1. pristine tungsten (110) substrate, C atom (in C3H7Si; bonded to 2 H, C and Si) of reacted Si(nPr)Cl3 (split into C3H7Si (on W) and 3 × Cl (on W)), coverage 0.88 per nm²: r²SCAN ΔSCF on r²SCAN+rVV10 geometries (remark: not checked against measurements; other products may be lower) core-level C 1s binding-energy shift (relative to C bonded to 2 H, C and Si in gaseous Si(nPr)Cl3, after adding the adsorbate-free surface's work function) -1.71 eV, initial-state part of the C 1s shift (relative to C bonded to 2 H, C and Si in gaseous Si(nPr)Cl3, after adding the adsorbate-free surface's work function) 0.40 eV, final-state (screening) part of the C 1s shift (relative to C bonded to 2 H, C and Si in gaseous Si(nPr)Cl3, after adding the adsorbate-free surface's work function) -2.11 eV
2. α-cristobalite SiO2(101) with 4.9 single silanols per nm², C atom (in C12H29HfO4; bonded to H, O and 2 C; C-O 1.46 Å, C-C 1.51 to 1.52 Å) of reacted Hf(OiPr)4 (turned into C12H29HfO4 (with H from the slab, on O)), coverage 0.61 per nm²: HSE06 ΔSCF on r²SCAN+rVV10 geometries (remark: not checked against measurements; other products may be lower) core-level C 1s binding-energy shift (relative to C bonded to H, O and 2 C in gaseous Hf(OiPr)4) 0.30 eV
3. pristine molybdenum (110) substrate, C atom (in CO; bonded to O, and to 3 Mo of the surface) of reacted tricarbonyl(2,3-dimethylbutadiene)ruthenium (split into C8H10O2Ru (on Mo) and CO (on Mo)), coverage 0.89 per nm²: r²SCAN ΔSCF on r²SCAN+rVV10 geometries (remark: not checked against measurements; other products may be lower) shift in carbon 1s binding energy, after adding the work function of the surface without adsorbates, from that of carbon bonded to oxygen and ruthenium in Ru(dmbd)(CO)3 vapor -3.55 eV, initial-state part of the C 1s shift (relative to C bonded to O and Ru in gaseous Ru(dmbd)(CO)3, after adding the adsorbate-free surface's work function) -0.22 eV, final-state (screening) part of the C 1s shift (relative to C bonded to O and Ru in gaseous Ru(dmbd)(CO)3, after adding the adsorbate-free surface's work function) -3.33 eV
4. diamond cubic Si (Fd-3m), carbon interstitial next to substitutional arsenic (C_i–As_Si), charge +1, atom: C with 3 Si at 1.74 to 1.82 Å, part of the defect: PBEsol ΔSCF on r²SCAN geometries (remark: such values missed their lab check; one k-point can split like atoms by about 0.3 eV) C 1s BE shift referenced to the carbon-on-silicon defect with charge 0 -1.92 eV
5. adsorbate-free β-Si3N4(0001), C atom (bonded to H and 2 C, and to Si of the surface) of intact adsorbed acetylacetone (enol), coverage 0.67 per nm²: PBEsol ΔSCF on r²SCAN+rVV10 geometries (remark: not checked against measurements; the surface is metastable, as it has a lower form; at best metastable, as a reacted form is lower) C 1s core-electron binding energy shift (ΔCEBE) from the C whose bonded neighbours are H and 2 C in gas-phase H(acac) 0.76 eV
6. Ru(0001), with a full layer of H in fcc hollows, C atom (bonded to H and 2 N; C-N 1.33 to 1.35 Å) of intact adsorbed 1,2,4-triazole, coverage 0.99 per nm²: RPBE ΔSCF on r²SCAN+rVV10 geometries (remark: not checked against measurements) core-level C 1s binding-energy shift (relative to C bonded to H and 2 N in gaseous triazole, 1.32 and 1.36 Å from its heavy neighbours, after adding the adsorbate-free surface's work function) -1.30 eV
7. 4H-SiC, hydrogen interstitial next to phosphorus substituting for carbon (H_i–P_C), 4H polytype, charge 0, on the C site with 4 Si at 1.89 Å, atom: C with 4 Si at 1.86 to 1.89 Å, 2.3 Å from the defect: HSE06 ΔSCF on r²SCAN geometries (remark: such values missed their lab check) ΔE_B(C 1s) relative to the same site in the perfect lattice -0.37 eV, ΔE_B(C 1s) relative to the perfect-crystal C site average -0.34 eV
8. hydroxyl-covered monoclinic ZrO2(-111) with a bridging OH density of 4.5 × 10¹⁴ cm⁻², C atom (in C7H12HfNO; bonded to 3 H and N; one of 2 alike) of the adsorbed product of the step O-Hf(C5H5)(NMe2)2* + H2O → O-Hf(C5H5)(NMe2)(OH)* + HNMe2 (earlier: HfCp(NMe2)3 binds at O-H and loses NMe2 as HNMe2), coverage 0.75 per nm²: r²SCAN ΔSCF on r²SCAN+rVV10 geometries (remark: not checked against measurements; the product may have lower forms) shift in C 1s core-electron binding energy (CEBE) from C coordinated to 3 H and one N in an isolated HfCp(NMe2)3 molecule -0.55 eV, initial-state contribution to the C 1s core-level shift relative to C bonded to 3 H and N in gas-phase HfCp(NMe2)3 0.43 eV, C 1s binding energy shift due to final-state effects (reference: C attached to 3 H and one N in an isolated CpHf(NMe2)3 molecule) -0.98 eV
9. pristine iridium (111) substrate, C atom (bonded to H and C, and to 2 Ir of the surface; one of 2 alike) of intact adsorbed C2H2, coverage 0.98 per nm²: r²SCAN ΔSCF on r²SCAN+rVV10 geometries (remark: not checked against measurements) C 1s core-level shift (CLS) referenced to gas-phase C2H2 (C bonded to H and C) after addition of the adsorbate-free substrate's work function -2.12 eV, initial-state part of the C 1s shift (relative to C bonded to H and C in gaseous C2H2, after adding the adsorbate-free surface's work function) 2.17 eV, final-state (screening) part of the C 1s shift (relative to C bonded to H and C in gaseous C2H2, after adding the adsorbate-free surface's work function) -4.29 eV
10. bare TiN(100), C atom (bonded to 3 H and N; one of 6 alike) of intact adsorbed ZrCp(NMe2)3, coverage 0.86 per nm²: PBEsol ΔSCF on r²SCAN+rVV10 geometries (remark: not checked against measurements) shift in carbon 1s binding energy from that of carbon bonded to 3 H and N in gaseous cyclopentadienyl tris(dimethylamino)zirconium, after addition of the adsorbate-free surface's work function -1.95 eV
11. pristine RuAl (110) facet, C atom (in C8H10O2Ru; bonded to 2 H, C and Ru; one of 2 alike) of reacted tricarbonyl(2,3-dimethylbutadiene)ruthenium (split into C8H10O2Ru (on Al and Ru) and CO (on Ru)), coverage 1.00 per nm²: RPBE ΔSCF on r²SCAN+rVV10 geometries (remark: not checked against measurements; other products may be lower; a charge-transfer final state, so the main line may lie higher) core-level C 1s binding-energy shift (relative to C bonded to 2 H, C and Ru in gaseous Ru(dmbd)(CO)3, after adding the adsorbate-free surface's work function) -1.77 eV
12. bare Cu(111), C atom (bonded to 3 H and Al; one of 2 alike) of intact adsorbed AlMe2F, coverage 1.14 per nm²: PBEsol ΔSCF on r²SCAN+rVV10 geometries (remark: not checked against measurements) core-level C 1s binding-energy shift (relative to C bonded to 3 H and Al in gaseous AlMe2F, after adding the adsorbate-free surface's work function) -2.27 eV
13. AlN(0001) with 75% NH2 and 25% NH3 on the top-layer Al sites, C atom (in CHO2, which has no bond to the surface; bonded to H and 2 O) of reacted HCOOH (split into CHO2 (with no bond to the surface) and H (on N)), coverage 1.00 per nm²: PBEsol ΔSCF on r²SCAN+rVV10 geometries (remark: not checked against measurements; the slab has an unscreened polarization field; other products may be lower) C 1s XPS chemical shift with respect to C bound to H and 2 O in gas-phase HCOOH -4.04 eV
14. amorphous Al2O3 bearing 7.2 OH groups per square nanometer, C atom (bonded to 2 O and C) of intact adsorbed EtCOOH, coverage 0.90 per nm²: PBEsol ΔSCF on r²SCAN+rVV10 geometries (remark: not checked against measurements; one small patch, and a learned potential made the glass; the surface is metastable, as it has a lower form; less sure, as electrons probably drifted into a level that the hole pulls down) core-level C 1s binding-energy shift (relative to C bonded to 2 O and C in gaseous EtCOOH) -0.15 eV
15. pristine tantalum (110) substrate, C atom (in C2H3O; bonded to O and C, and to 3 Ta of the surface) of reacted acetic acid (split into C2H3O (on Ta) and OH (on Ta)), coverage 0.81 per nm²: PBEsol ΔSCF on r²SCAN+rVV10 geometries (remark: not checked against measurements; other products may be lower) chemical shift of the carbon 1s binding energy relative to C with 2 O and one C as neighbours in AcOH vapour after adding the work function of the surface without adsorbate -5.38 eV
16. hydroxylated monoclinic HfO2(-111), with 2.3 terminal OH and 2.3 bridging OH per nm², C atom (in C10H24MoN3; bonded to N and 3 C; C-N 1.49 Å, C-C 1.53 to 1.54 Å) of the adsorbed product of the step O-H* + Mo(NtBu)2(NMe2)2 → O-Mo(NtBu)2(NMe2)* + HNMe2, coverage 0.76 per nm²: PBEsol ΔSCF on r²SCAN+rVV10 geometries (remark: not checked against measurements; the product may have lower forms) core-level C 1s binding-energy shift (relative to C bonded to N and 3 C in gaseous Mo(NtBu)2(NMe2)2) -0.38 eV
17. 4H-SiC with SiO2 films on its polar faces (model 4), C atom (bonded to 3 Si at 1.78 to 1.79 Å; 2.1 Å from the defect's centre; 3.1 Å into the 4H-SiC from the interface at the C face (000-1) of 4H-SiC) at a Si vacancy (charge -3; spin moment 1 μB; 3.9 Å into the 4H-SiC from the interface at the C face (000-1) of 4H-SiC) in a stack: PBEsol ΔSCF on HSE06 geometries (remark: atoms' shifts narrowly missed their lab check; one small model of the interface; the mean of any spin-split line) C 1s core-level shift relative to the mean binding energy inside defect-free 4H-SiC -2.66 eV
18. diamond-cubic Ge (Fd-3m), C on Ge's site next to P on Ge's site, at the measured lattice, charge -1, atom: C with 3 Ge at 1.94 to 1.95 Å, part of the defect: PBEsol ΔSCF on r²SCAN geometries (remark: such values missed their lab check; one k-point can split like atoms by about 0.3 eV; less sure, as charge may have moved towards the hole) C 1s BE shift referenced to the carbon-on-germanium defect with charge 0 -1.66 eV
19. bare, unpassivated NiSi(010) (space group No. 62, Pnma setting, b shortest), C atom (bonded to 3 H and C) of intact adsorbed EtOH, coverage 0.89 per nm²: PBEsol ΔSCF on r²SCAN+rVV10 geometries (remark: not checked against measurements; the thin slab distorts; the surface is metastable, as it has a lower form; the hole is probably overscreened in this small cell) core-level C 1s binding-energy shift (relative to C bonded to 3 H and C in gaseous EtOH, after adding the adsorbate-free surface's work function) -0.50 eV
20. bare NiAl(110), C atom (in CH3Cl2Si; bonded to 3 H and Si) of reacted SiMeCl3 (split into CH3Cl2Si (on Ni) and Cl (on Al and Ni)), coverage 1.08 per nm²: r²SCAN ΔSCF on r²SCAN+rVV10 geometries (remark: not checked against measurements; other products may be lower) core-level C 1s binding-energy shift (relative to C bonded to 3 H and Si in gaseous SiMeCl3, after adding the adsorbate-free surface's work function) -2.07 eV, initial-state part of the C 1s shift (relative to C bonded to 3 H and Si in gaseous SiMeCl3, after adding the adsorbate-free surface's work function) -0.04 eV, final-state (screening) part of the C 1s shift (relative to C bonded to 3 H and Si in gaseous SiMeCl3, after adding the adsorbate-free surface's work function) -2.03 eV
21. bare C54-TiSi2(001), C atom (bonded to H, 2 C and Mg; one of 6 alike) of intact adsorbed MgCp2, coverage 0.64 per nm²: RPBE ΔSCF on r²SCAN+rVV10 geometries (remark: not checked against measurements; the thin slab distorts; the surface is metastable, as it has a lower form; partly dissociated, with a bond stretched by over 18%; a charge-transfer final state, so the main line may lie higher) core-level C 1s binding-energy shift (relative to C bonded to H, 2 C and Mg in gaseous MgCp2, after adding the adsorbate-free surface's work function) -1.56 eV
22. clean amorphous InGaZnO4 surface, C atom (bonded to 3 H and Si; one of 2 alike) of intact adsorbed SiMe2(NMe2)2, coverage 0.86 per nm²: PBEsol ΔSCF on r²SCAN+rVV10 geometries (remark: not checked against measurements; one small patch, and a learned potential made the glass) change in C 1s binding energy from that of C bonded to one Si and 3 H in bis(dimethylamino)dimethylsilane vapour 1.02 eV